Simulation summary

HSE06 hybrid DFT predicts that Zr$_{4}$PdPt (space group P4/mmm) has a near-Fermi-level density of states (DOS, window half-width ≈ 0.2 eV) of 0.454 states/eV per atom, a modulus of rigidity (Hill average) of 55.19 GPa, an E$_{Hill}$ of 146.0 GPa, a C11 of 228.0 GPa, a C12 of 98.27 GPa and a C13 of 110.2 GPa. sX-LDA predicts that HfZr$_{2}$Cu (space group P4/mmm) (+1.6% biaxial strain in the (001) plane) has a near-Fermi-level density of states (DOS, window half-width ≈ 0.2 eV) of 0.846 states/eV per atom and a Fermi velocity averaged over the Fermi surface of 3.283 10⁵ m/s. r²SCAN+SOC gives NiTeSe (space group P3m1) (on the lattice of PdTeSe) a near-Fermi-level density of states (DOS, window half-width ≈ 0.2 eV) of 0.496 states/eV per atom and a Fermi velocity averaged over the Fermi surface of 4.466 10⁵ m/s. rev-vdW-DF2 predicts that tantalum digermanide (space group I4/mmm) (on the lattice of MoGe2) has a near-Fermi-level density of states (DOS, window half-width ≈ 0.2 eV) of 0.263 states/eV per atom and a Fermi velocity averaged over the Fermi surface of 8.059 10⁵ m/s.